| Compound | Space group | System | Theory | Result |
|---|---|---|---|---|
| V9S8 | P1 | - | r2SCAN | formation energy -1.05 eV/atom |
| HfSn2SSe5 | P3m1 | +1.5% uniaxial strain along [1-100] | HSE06+D3 | lattice constant a 3.805 Å; lattice constant c 18.88 Å; density 5.966 g/cm³; mean distance to the nearest neighbour 2.655 Å; shortest distance from Se to its first shell of neighbours 2.678 Å; longest distance from Se to its first shell of neighbours 2.707 Å |
| ordered Cd0.125Hg0.875Te | C2/m | - | PBEsol | lattice constant a 27.85 Å; lattice constant b 4.247 Å; lattice constant c 7.374 Å; density 9.699 g/cm³; mean distance to the nearest neighbour 2.996 Å; β of the conventional cell 95.01 ° |
| Au5Cu3 | I4mm | - | r2SCAN+D3(BJ)-ATM | calculated band gap 0.00 eV |
| BaAu2P4 | Fddd | at 6 GPa | CAM-B3LYP | calculated smallest direct gap 3.760 eV |
| Rb2LaBiS4 | P2/m | at 1 GPa | r2SCAN | volume 29.2 Å³/atom |
| B2 PdIn | - | - | PBEsol | reflectance at 589 nm 48.54 %; refractive index at 589 nm 1.774; extinction coefficient at 589 nm 2.469; refractive index at 193 nm 1.460; extinction coefficient at 193 nm 2.264 |
| Ge2SnSiO8 | Pmmm | -1% uniaxial strain along [001] | PBEsol | calculated band gap 1.57 eV |
| Hf2TiPd4Bi4 | Pm | - | OFR2 | calculated band gap 0.00 eV |
| MgGeO2 | Cm | - | r2SCAN+rVV10 | mean distance from the Mg site to its 4 nearest neighbours 2.006 Å |
| TaLi5Zn4 | P4/mmm | - | MACE-MPA-0 (machine-learned potential) | formation energy -0.02 eV/atom |
| C12H12Cl4N2Ni | P-1 | - | rVV10 | formation energy -0.26 eV/atom |